crystal, system, theory, remark, average net atomic charge (Bader) per Ge atom bonded to it before the recoil is applied [e]
"Ge(100)-(2×1), with one H on each dimer atom", "recoil ejection of H from the surface, kick 50° from the outward normal at a random open azimuth to the H atom, which has 1 H-Ge bond to the surface and is outermost, 1.28 nm² cell at 0 K", r2SCAN, Bader's method divides the host's own bonds unreliably, 0.28